DFT results

We ran r2SCAN+rVV10 on the ligand transfer Cl* + CF3COOH → CF3COO* + HCl, which hands CF3COO to a top Hf atom (originally bonded to 4 O and 3 Cl) on chlorinated monoclinic HfO2(-111), with 9.2 Cl per nm² (1.31 nm² cell) (remark: includes the strain of a crowded layer) and found that its Bader charge of the reacting Cl atom at the transition state is -0.58 e and its Bader charge of the reacting H atom at the transition state is 0.51 e.